{"compound": "SrFe2In3", "space_group": "Cmcm", "method": "DFT-r2SCAN", "avg. Bader charge (Sr) [e]": 1.36, "avg. Bader charge (Fe) [e]": -0.06, "avg. Bader charge (In) [e]": -0.41}
{"compound": "CoIr2Ga3", "space_group": "P4/mmm", "method": "r2SCAN + spin-orbit coupling", "Ir orbital magnetic moment (spin quantization axis along c) [μ_B]": 0.008, "orbital contribution to the Ir magnetic moment with spins oriented along the a axis [μ_B]": 0.000}
{"compound": "rhombohedral PdIrTe6", "space_group": "R-3, #148", "method": "r2SCAN+rVV10", "Ir-site Vzz [×10²¹ V/m²]": -3.33, "EFG asymmetry parameter η at the Ir site": 0.00}
{"compound": "monoclinic Rb2CrF8", "space_group": "C2/m, #12", "method": "DFT-r2SCAN", "magnetic moment per atom [Bohr magnetons per atom]": 0.00}
{"compound": "trigonal Ni2RhIr2", "space_group": "P-3m1, #164", "method": "r2SCAN + spin-orbit coupling", "Rh orbital magnetic moment (spin quantization axis along c) [μ_B]": 0.013, "orbital contribution to the Ni magnetic moment with spins oriented along the a axis [μ_B]": 0.033, "orbital contribution to the Rh magnetic moment with spins oriented along the a axis [μ_B]": 0.002}
{"compound": "Pnma Sb2S3(100) on Pbca PdSe2(001)", "method": "r2SCAN+rVV10 with HSE06 band edges", "remark": "this method missed its lab check", "CBM of Sb2S3 relative to PdSe2 [eV]": 0.43}
{"compound": "tetragonal Sr4AuIn3", "space_group": "P4/mmm, #123", "method": "DFT-r2SCAN", "Au-site Vzz [×10²¹ V/m²]": -4.69, "EFG asymmetry parameter η at the Au site": 0.00, "Au quadrupolar coupling magnitude [MHz]": 62.1, "highest ν_NQR(Au) [MHz]": 31.0}
{"compound": "CrSnSbO6", "space_group": "P-31c", "method": "r2SCAN + spin-orbit coupling", "m_orb(Cr) for M ∥ [−0.04 0 1] [μ_B]": -0.025, "m_orb(Cr) for M ∥ [1 0 0.01] [μ_B]": -0.024}
{"compound": "triclinic Ca4TiN4", "space_group": "P-1, #2", "method": "r2SCAN + spin-orbit coupling", "equilibrium electron-hole pair density of the undoped crystal at 900 K [per cm³]": 1.2e+15}
{"compound": "Ba0.75Sr2.25GeO", "space_group": "Pnma", "system": "random alloy", "method": "DFT-HSE06", "calculated band gap with SOC [eV]": 0.59, "calculated bowing constant of the band gap [eV]": 0.42}
{"compound": "a-Te0.53Ge0.27As0.2", "method": "r2SCAN with HSE06's shift", "remark": "a learned potential made the glass; this method failed a lab check: Tauc gap, between like materials", "calculated Tauc bandgap Eg [eV]": 0.594}
{"compound": "tetragonal CoPd12Zn3", "space_group": "P4/mmm, #123", "method": "r2SCAN + spin-orbit coupling", "magnetocrystalline anisotropy coefficient [MJ/m³]": 0.32, "E_MAE [meV per magnetic atom]": 0.46}
{"compound": "hexagonal Na2Se2", "space_group": "P63/mmc, #194", "method": "r2SCAN + spin-orbit coupling", "remark": "The undoped crystal's own electrons and holes change the coefficient by 10 μV/K or more up to 10¹⁸ per cm³ at 600 K and up to 10¹⁹ at 900 K, and the second set's often at heavier doping and lower temperature too. Those values, of which some even have their sign reversed, hang on the gap, and on giving electrons and holes the same relaxation time. r2SCAN usually makes a gap too narrow. HSE06 gives these bands a gap of 1.27 eV", "Sc (undoped, 900 K) [uV/K]": -232}
{"compound": "tetragonal Mn3Rh4Ga", "space_group": "I4/mmm, #139", "method": "r2SCAN + spin-orbit coupling", "magnetocrystalline anisotropy coefficient [MJ/m³]": 0.91, "E_MAE [meV per magnetic atom]": 0.21}
{"compound": "monoclinic Na2BeB2O5", "space_group": "C2/c, #15", "system": "B interstitial (B_i)", "method": "r2SCAN with HSE06 band edges", "remark": "further charges may be stable", "ZPL (h⁺ capture at q = 0) [eV]": 4.63, "dFC (hole capture, initial charge state 0) [eV]": 1.21, "mean energy of the phonons coupled to hole capture by a centre of charge 0 [meV]": 138, "lower limit on the Huang–Rhys factor for hole capture by a center of charge 0": 8.8, "classical NMP hole-capture barrier (initial charge state 0) [eV]": 2.41, "photoluminescence peak energy for radiative recombination of a valence-band hole with the defect in charge state 0 [eV]": 3.42}
{"compound": "rhombohedral Na3Y3IrO8", "space_group": "R-3m, #166", "method": "DFT-r2SCAN", "size of the spin moment per iridium atom with spin-orbit interaction included [μ_B]": 0.08}
{"compound": "triclinic RbOsV2O8", "space_group": "P-1, #2", "method": "DFT-r2SCAN", "CBM effective mass [m_0]": 1.70}
{"compound": "MgMnP4O12", "space_group": "C2/c", "system": "at 300 K", "method": "r2SCAN+U", "Γ_4ph as a percentage of Γ_total for heat-carrying phonons": 30, "tunnelling contribution as a percentage of thermal conductivity": 25}
{"compound": "orthorhombic CrFe2B4", "space_group": "Immm, #71", "method": "r2SCAN + spin-orbit coupling", "magnetocrystalline anisotropy coefficient [MJ/m³]": 0.084, "E_MAE [meV per magnetic atom]": 0.0097}
{"compound": "hexagonal Sc2Al", "space_group": "P63/mmc, #194", "method": "DFT-r2SCAN", "Curie point [K]": 105}
{"compound": "monoclinic InSn", "space_group": "P21/m, #11", "method": "DFT-r2SCAN", "energy above the convex hull [meV per atom]": 76}
{"compound": "YCu4In", "space_group": "F-43m", "system": "neutral In vacancy, In-rich", "method": "DFT-r2SCAN", "remark": "ends as Cu on In's site, 4.7 Å from a vacancy of Cu", "total magnetic moment change ΔM [μ_B]": 0.0}
{"compound": "Ce5Sb3", "space_group": "P63/mcm", "method": "r2SCAN+rVV10", "interstitial electron count per f.u.": 0.21}
{"compound": "cubic copper tantalum selenide (110) covered by cubic ceria(110)", "method": "r2SCAN+rVV10", "work of separation [J/m^2]": 0.79, "interfacial dipole shift [eV]": -2.68}